Simulation summary

We ran GGA-PBEsol on the (001) surface of WCoB (space group Pnma) (thickness t = 9.8 Å) and found that its density of electronic states g(E) within roughly 0.2 eV on either side of the Fermi level is 0.651 states/eV per atom.